DFT results

Formula & Symmetry & System & Theory & Result \\
\hline
Sr2SnO4 & P42/ncm & Te substituting for Sn, 1 in 4 & DFT (PBEsol) & substitution energy 2.83 eV \\
MgScNi & P31m & - & r2SCAN meta-GGA & density of states within about 0.4 eV of the Fermi level 0.787 states/eV per atom \\
YSc8 (110) surface & I4/mmm & film thickness 20.7 Å & MS1 & density of states within about 0.2 eV of the Fermi level 2.097 states/eV per atom \\
LiScI4 & C2/m & selenium-for-iodine substitution (next to 1 Li and 2 Sc), 1 in every 24 substituted & HSE06+D3(BJ) & computed widest gap near the Fermi level 2.390 eV \\
SnGe3Si10 & R3m & neutral silicon monovacancy (site 4 of 10), simulation box of 42 atoms & DFT (PBEsol) & density of states within about 0.4 eV of the Fermi level 0.162 states/eV per atom \\
MoCoNi2Si5 & I-4m2 & Ti substituting for Mo, 1 in 5 & r2SCAN+SOC & density of states within about 0.4 eV of the Fermi level 0.373 states/eV per atom \\
Co7Pt3 & C2/m & (100) surface, 12.8 Å film & MEAM (force field) & surface energy 2.49 J/m2 \\
Ir2CoGe4 & C2/m & - & SevenNet-l3i5 (machine-learned potential) & bulk modulus 117 GPa \\
LiBa5Nb4O15 & R-3m & neutral niobium monovacancy (6-fold site), simulation box of 25 atoms & r2SCAN meta-GGA & mean outward shift of the defect site's first shell of neighbours 0.191 Å; largest shift of a host atom 0.225 Å \\
HfZr3C2N2 & C2/m & - & r2SCAN meta-GGA & lattice constant a 5.679 Å; lattice constant b 3.280 Å; lattice constant c 10.86 Å; density 8.409 g/cm³; mean distance to the nearest neighbour 2.297 Å; mean distance from Zr to its 6 nearest neighbours 2.315 Å \\
Ga3Al5As7Sb & Cm & neutral arsenic monovacancy (site 6 of 7), simulation box of 32 atoms & HSE06 hybrid DFT & computed gap between filled and empty levels 0.000 eV \\
Ti3CuAl2 & P2/m & cobalt-for-copper substitution, 1 in every 4 substituted & HSE06 hybrid DFT & substitution energy 0.40 eV \\